DFT results

1. VCr (space group Pm-3m, cubic): DFT-PBEsol shear modulus 65 GPa, Young's modulus 178 GPa